With HSE06 on r2SCAN geometries, we obtain for an O atom (bonded to 2 Ga and 1 Zn at 1.84 to 2.04 Å) in amorphous InGaZnO4 with a low mass density of 5.24 g cm⁻³ (defect-free, quenched sample 5) (remark: such values missed their lab check; a learned potential made the glass; the sign means little, as η is near 1) a quadrupole coupling C_Q of ¹⁷O of 5.70 MHz.